Calculated properties

Within r²SCAN with HSE06 band edges, an Al substitutional on Zr in ordered Hf0.5Zr0.5O2 (space group P21) (ordered phase of the alloy, optimal growth conditions for incorporation, chemical potentials of -6.62 eV (Al) and -9.04 eV (Zr) relative to their elemental references) (remark: not checked against measurements) is found to have an E_f(q = +1, E_F = E_VBM) of 1.45 eV, an E_f(q = 0, E_F = E_VBM) of 2.70 eV, an E_f(q = -1, E_F = E_VBM) of 3.79 eV and a formation energy with the Fermi level at midgap of 0.94 eV.
Within r²SCAN with HSE06 band edges, a Si substitutional on Ge in quartz-type germanium oxide (growth conditions chosen to minimise the dopant's formation energy, chemical potentials of -3.78 eV (Si) and 0 eV (Ge) referenced to the elements) (remark: not checked against measurements) is found to have an E_f(q = 0, E_F = E_VBM) of 0.09 eV and a formation energy with the Fermi level at midgap of 0.09 eV.